Calculated properties

With r2SCAN, we obtain for Ni₆AuZn₅(001) surface (P2/m, monoclinic) (6.2 Å film) (remark: doubtful: the cell's symmetry or starting geometry may have kept it from a lower structure) a workfunction of 4.86 eV.

With HSE06, we obtain for In₃GaP₃Sb (Amm2, orthorhombic) a length of lattice vector a of 4.219 angstrom, a length of lattice vector b of 8.397 angstrom, a c-axis length of 11.93 angstrom, a ρ of 4.940 g/cm3, an average nearest-neighbor distance of 2.498 angstrom and a minimum interatomic distance of 2.391 angstrom.

Calculations on Au substituting for Cd (site 1 of 3) in Cd3Zn5Se4Te4 (Cm) (1 in 9) with SOGGA (remark: doubtful) yield a total spin moment m_s of the cell of 0.497 Bohr magnetons and a largest local magnetic moment (spin contribution) of 0.066 Bohr magnetons.

With r2SCAN, we obtain for Ta₂WMn(110) surface (P4/mmm, tetragonal) (11.0 Å film) (remark: doubtful: a missing or small moment may come from starting with too little spin, or none) a workfunction of 4.77 eV.

With r2SCAN+rVV10, we obtain for a neutral chromium antisite on the molybdenum site in MoCr₂ (P6₃/mmc, hexagonal) (36-atom cell) a DOS near E_F (about ±0.4 eV) of 1.166 states/eV per atom, a spin polarization near the Fermi level of 1.99 %, a total spin moment m_s of the cell of 3.895 Bohr magnetons and a largest local magnetic moment (spin contribution) of 2.854 Bohr magnetons.

Calculations on the (010) surface of RbBr2Cl (Cm) (7.7 Å film) with mTASK yield a calculated band gap of 2.95 eV.

With PBEsol, we obtain for TiGeO₄(100) surface (C2/m, monoclinic) (4.7 Å film) an electron affinity (EA) of 4.43 eV.

Calculations on a neutral magnesium antisite on the cobalt site in MgRhCoSi (F4̄3m, cubic) (32-atom cell) with MS-B86bl yield a DOS near E_F (about ±0.4 eV) of 0.404 states/eV per atom.

With HSE06, we obtain for the (100) surface of BaAg2Zn2 (I4/mmm) (4.7 Å film) (remark: doubtful) a DOS near E_F (about ±0.2 eV) of 0.457 states/eV per atom.

Calculations on BaSb₂AlGaO₇ (R3, rhombohedral) with PBEsol yield an electron band mass of 0.90 m0.

With r2SCAN, we obtain for a substitutional niobium impurity at the scandium site in ScAu₂Zn (Fm3̄m, cubic) (25% Nb) a length of lattice vector a of 6.509 angstrom, an avg. dopant–NN distance (8 neighbors) of 2.783 angstrom and a lattice volume change on a per-atom basis of -0.798 %.

With HSE06, we obtain for Nb₂MnFe₂Al (Cmcm, orthorhombic) a calculated band gap of 0.00 eV.

Calculations on RhCo (I4₁/amd, tetragonal) with PET-OMat-S (machine-learned potential) yield an average volume per atom of 12.3 Å³ per atom.

Calculations on a substitutional arsenic impurity at the tellurium site (next to 6 Li and 3 Na) in NaLiTe (P6̄2m, hexagonal) (1 in 9) with LDA yield a calculated largest gap near E_F of 1.975 eV and a calculated HOMO-LUMO energy gap ΔE_HL of 0.000 eV.

With r2SCAN+D3(BJ), we obtain for Pt substituting for Ni in O1-NiO2 (P-3m1) (1 in 9) a length of lattice vector a of 2.815 angstrom, an avg. dopant–NN distance (6 neighbors) of 1.980 angstrom and a lattice volume change on a per-atom basis of 2.654 %.

With LDA, we obtain for a substitutional rhenium impurity at the niobium site in lithium niobate (Pm, monoclinic) (1 in 6) a calculated largest gap near E_F of 1.415 eV and a calculated HOMO-LUMO energy gap ΔE_HL of 0.234 eV. Measurements on LiNbO3 (R3c) find an optical gap of 3.72 eV (single crystal, undoped).